Simulation summary

crystal  symmetry  theory  result
MgLu2Ag  Fm-3m  DFT (r2SCAN)  density of states within about 0.2 eV of the Fermi energy 0.690 states/eV per atom; mean magnitude of the group velocity on the Fermi surface 4.847 10⁵ m/s; direction-averaged Drude plasma frequency 4.783 eV; directionally averaged resistivity–mean free path product 11.68 10⁻¹⁶ Ω m²
YGaAlAs3  C2221  DFT-PBEsol  heat of formation -0.5 eV per atom